DFT results

When Si at an Ta site in a-Ru37Ta37N26 (unweighted average over sites) is calculated with RPBE on r2SCAN geometries (remark: not checked against measurements; a learned potential made the glass; some hops differ from the host atom's; only 2 sites gave a value; sites were chosen for an easy hop of the host's atom), the binding energy to a neighboring Ta vacancy (positive = attractive) is 0.46 eV and the vacancy-mechanism activation energy referenced to Ta self-diffusion, ΔEm − Eb with Eb positive for attraction is -1.22 eV.

We ran r²SCAN on the polar Pca2₁ phase of Hf0.5Zr0.5O2 with 12.5 cat.% Lu and compensating vacancies on 3.12% of O sites (σ = 0, single SQS configuration, Hf14Zr14Lu4O62) (remark: not checked against measurements) and found that its a is 5.260 Å, its unit-cell edge b is 5.079 Å and its c-axis length is 5.126 Å.

We ran r2SCAN on r2SCAN+rVV10 geometries on a free-standing (101) film of 6 cation layers cut from rutile (P42/mnm) TiO2 (2×1 cell, with 1 H2O taken up on each face per 50 Å² cell) (remark: the same calculation in r2SCAN+rVV10 missed its lab check) and found that its surface energy (mean of both faces, relative to the crystal and free H2O at 0 K) is 0.8 J/m² and its ΔE per adsorbed H2O with respect to the clean film (negative when adsorption is favored) is -1.448 eV.

When a surface Hf atom (bonded to 6 O, and to F of the adsorbate; 1.2 Å below the adsorbate-free surface's top heavy atom; one of 3 alike) beside reacted MoF6 (split into F5Mo (on Hf and O) and F (on Hf)) on bare (-111) surface of monoclinic HfO2 (surface coverage 0.76 nm⁻²) is calculated with PBEsol ΔSCF on r2SCAN+rVV10 geometries (remark: its lab check passed, but had no case like this; other products may be lower; less sure for a transition metal in a compound), the Hf 4f7/2 binding energy shift relative to the substrate peak is 0.04 eV.

We ran RPBE on r2SCAN geometries on substitutional Fe on the Ag site at the maximum of the generalized stacking fault energy (GSFE) curve for 1/6[11-2] slip on the (111) plane in Ag (Fm-3m) (remark: not checked against measurements) and found that its E_seg at the site nearest the fault plane, negative for binding is 0.019 eV and its segregation energy at the lowest-energy site near the fault (negative = bound) is 0.001 eV.

We ran r2SCAN-D4//ωB97X-D3(BJ) on the gas-phase dissociative electron attachment e⁻ + SnMe3Br → SnMe2Br + CH3⁻ (remark: not checked against measurements) and found that its 0 K thermochemical limit for the reaction is 2.75 eV.

We ran r2SCAN (VASP) on Si_C at the ISF on the (111) plane in SiC (F-43m) (in the q = 0 charge state) (remark: not checked against measurements) and found that its E_seg at the site nearest the fault plane, negative for binding is -0.014 eV, its segregation energy at the lowest-energy site near the fault (negative = bound) is -0.023 eV and its change in the fault energy per 1% of sites (of the C sites, estimated for a dilute random solution) is 2.3 mJ/m².

When an In atom (neighbours O at 2.07, 2.10, 2.13, 2.15 and 2.17 Å; nearest metal Ga at 3.02 Å; 2.26 Å from the defect) at an O vacancy (charge +2; the missing O was bonded to 1 In, 1 Ga and 1 Zn; nearest metals Zn at 2.0 Å, In at 2.3 Å, Ga at 2.9 Å, Zn at 3.2 Å and Ga at 3.3 Å) in a-InGaZnO4 at a low density of 4.75 g/cm³ is calculated with HSE06 on r2SCAN geometries (remark: such values missed their lab check, which had only other elements; a learned potential made the glass), the ¹¹⁵In quadrupolar coupling constant C_Q is 211 MHz and the quadrupolar asymmetry parameter ηQ is 0.67.